crystal	space group	system	functional	remark	result
HfZrO4	Pc	La on Hf's site next to interstitial H, polar orthorhombic phase, Hf and Zr in alternate (001) planes, charge -2, C1 symmetry, local vibrational mode: the 3rd highest of 3	HSE06 at r2SCAN's lattice	-	ω_harm 1145 cm⁻¹
Ru(hfac)2(CO)2 adsorbed on Ru(0001) precovered with 12.6 Si per nm²	-	1.59 nm² cell, hfac: hexafluoroacetylacetonate	rev-vdW-DF2	this method missed its lab check on clean surfaces; an adsorbed state may be short-lived; the layer has a lower arrangement that the search missed; the search may have missed a lower arrangement of the layer; the clean surface was searched harder than the layer	ΔE_ads relative to the clean surface (positive = weaker adsorption) 2.16 eV
α-quartz SiO2(10-10) with 7.6 vicinal silanols per nm², after replacing 5.3 OH per nm² by Cl	-	reaction OH(surface) + 1/2 Cl2(g) → Cl(surface) + 1/2 O2(g) + 1/2 H2(g), 1.31 nm² supercell	r2SCAN+rVV10	not checked against measurements	average ΔE of reaction over the coverage range from zero to the present coverage 1.95 eV
a-Ga-Zn-O (cation ratio Ga:Zn = 1:5)	-	Zn atom (bonded to 4 O; 3.77 Å from the defect) at an O vacancy holding one H (charge +1; as H on metal; the missing O was bonded to 5 Zn; nearest metals Zn at 2.1 Å, Zn at 2.1 Å, Zn at 2.4 Å, Zn at 2.4 Å and Zn at 2.8 Å)	LAK on r2SCAN geometries	such values missed their lab check; a learned potential made the glass	electric quadrupole interaction constant C_Q(⁶⁷Zn) -19.5 MHz
V_O near the HfO2/GaAs(110) interface	-	0.8 Å into the amorphous HfO2 from interface 1, the upper (110) face of GaAs against HfO2, at a site bonded to 1 Ga + 2 Hf	TASK	one site in one model; one charge is only metastable; a lower structure may be missing; the same calculation in HSE06 missed its lab check	thermodynamic charge-state transition energy (+2/+1) from the valence band top of GaAs -0.33 eV; thermodynamic charge-state transition energy (+2/0) from the valence band top of GaAs -0.39 eV
a single F adatom on bare TaC(100)	-	-	r2SCAN+rVV10	not checked against measurements	energy of adsorption from the free atom (negative for stable adsorption) -5.452 eV
hydroxyl-covered monoclinic ZrO2(-111) with a bridging OH density of 4.5 × 10¹⁴ cm⁻²	-	C atom (bonded to 2 H, N and C; one of 4 alike) of intact adsorbed SiH2(NEt2)2, coverage = 0.75/nm2	r2SCAN on r2SCAN+rVV10 geometries	a bond of the surface opens	atoms-in-molecules (AIM) charge on C in the ground state 0.32 e; final-state partial charge on C from Bader analysis, including the charge of the core hole -0.76 e; Bader electrons gained by the adsorbate upon core-hole creation (overestimates the charge transfer) 0.15; spread of the C 1s initial-state shifts across like atoms (highest minus lowest) 0.28 eV
tetragonal MoSi2 (molybdenum silicide)	I4/mmm, no. 139	vacancy-mediated migration of Fe, substitutional on the Mo site, paired with V_Mo	r2SCAN meta-GGA	not checked against measurements; may not be converged with the cell's size	solute–vacancy binding enthalpy at 0 K (positive when the pair is bound) 0.11 eV
H-covered Si(001)-2×1	-	band of the Si-B stretch of BH2 bonded to two Si (the lower in wavenumber of 2 such; one mode per cell) at the reacting site after the step BH3(g) + H* → BH2* + H2(g) (at a surface Si atom), 2.4 nm² cell	rev-vdW-DF2	other bonds also changed, which the equation doesn't show; the product may have lower forms	harmonic vibrational wavenumber ν̃ 464 cm⁻¹
ZnO (P63mc) with Nb on 1.39% of the Zn sites (5.9×10²⁰ cm⁻³)	-	periodic array of neutral dopants, at the undoped r2SCAN lattice, site symmetry m, no spin-orbit coupling	r2SCAN meta-GGA	not checked against measurements; another form is close in energy, and other methods may prefer it	average position of the lowest majority-spin Nb d state in the conduction band above E_VBM 1.89 eV; bottom of the lowest Nb d level in the majority-spin channel of the conduction band, relative to the valence band maximum 1.87 eV; upper band edge of the lowest majority-channel Nb d state in the conduction band relative to the VBM 1.90 eV; occupied fraction of the lowest Nb d-derived majority-spin level inside the conduction band 100 %; Nb contribution to the lowest Nb d level in the conduction band, majority-spin channel 73 %
a-In-Zn-O (cation ratio In:Zn = 2:1)	-	O atom (bonded to 3 In and 1 Zn; 2.68 Å from the defect) at an O vacancy (charge 0; the missing O was bonded to 1 In and 3 Zn; nearest metals Zn at 1.9 Å, In at 2.2 Å, Zn at 2.3 Å, Zn at 2.3 Å and In at 3.3 Å)	LAK on r2SCAN geometries	such values missed their lab check; a learned potential made the glass; includes a lasting rearrangement of the glass	C_Q(¹⁷O) -1.22 MHz
cubic intermetallic ScAl	Pm-3m, no. 221	free-standing 3.02 nm thick (111) film, 31 atomic layers thick, Al-terminated top and bottom, current in the [1-21] direction at 300 K	PBEsol on rescaled r2SCAN geometries	not checked against measurements	ballistic conductance per unit width G/W 9.31 G₀/nm; ballistic conductance per unit area 0.241 ×10¹⁵ S/m²; ratio of ballistic conductance per cross-sectional area to that of the bulk 0.638; conductivity ratio σ/σ_bulk assuming equal, constant relaxation times 0.432
monoclinic HfO2	-	(Cu_i + Y_Hf) complex, charge +2, atom: O with 1 Cu at 1.82 Å, 2 Hf at 2.18 to 2.19 Å and 1 Y at 2.33 Å, 1.8 Å from the defect	r2SCAN meta-GGA	-	QTAIM atomic charge of O in the ground state -1.17 e; O Bader charge variation ΔQ with respect to the perfect lattice 0.13 e
sapphire (Al2O3)	-	(Hf_Al + Ge_Al) complex, charge -1, spin 1/2, about C3 symmetry, nucleus: O with 3 Al at 1.81 to 1.91 Å and 1 Ge at 2.01 Å, 2.01 Å from the atom with the most spin, mean of 3 alike	HSE06 hybrid DFT	-	a_iso(¹⁷O) -44.9 MHz; anisotropic part b of the ¹⁷O hyperfine interaction (A∥ = a_iso + 2b) -10.2 MHz; electric quadrupole interaction constant eQV_zz/h of O-17 -1.97 MHz; asymmetry parameter η 0.85; Voronoi atomic spin population ρ 0.064 electrons; l = 0 projected spin population in the atom's PAW sphere 0.005 electrons
gaseous Sc(vinyl)3	-	name: trivinylscandium	G0W0@ωB97X-D3(BJ)//ωB97X-D3(BJ)	not checked against measurements	ionisation energy of occupied level 7, counted from the highest, degenerate levels grouped 15.7 eV; ionisation energy of occupied level 8, counted from the highest, degenerate levels grouped 18.7 eV; ionisation energy of occupied level 9, counted from the highest, degenerate levels grouped 24.0 eV; ionisation energy of occupied level 10, counted from the highest, degenerate levels grouped 37.9 eV
a-InGaZnO4 (cooling rate 3 K/ps)	-	hydroxyl's O at interstitial H (charge +1)	LAK with a full core hole on r2SCAN geometries	such values missed their lab check; a learned potential made the glass; some sites include a lasting rearrangement of the glass	O K-edge XAS center-of-mass shift vs. the same atom with no defect (avg. of the 4 sites with 1 O–In and 1 O–Ga bonds) 1.31 eV; mean change in the first moment of the O K-edge absorption spectrum of each atom on introducing the defect, over the 3 O atoms bonded to 1 In, 1 Ga and 1 Zn 0.83 eV; O K-edge XAS center-of-mass shift vs. the same atom with no defect (avg. of the 3 sites with 1 O–In and 1 O–Zn bonds) 0.79 eV; O K-edge XAS center-of-mass shift vs. the same atom with no defect (avg. of the 4 sites with 1 O–In and 2 O–Zn bonds) 0.91 eV